compound & space group & case & method & remark & P 2p core-level shift with respect to P_Si in the +1 charge state [eV] \\
\hline
HfSiO4 & I41/amd, #141 & P_Si–V_O center, charge +1, atom: P with 3 O at 1.60 to 1.61 Å, part of the defect & HSE06 ΔSCF on r²SCAN geometries & such values missed their lab check, which had only other elements & -1.91 \\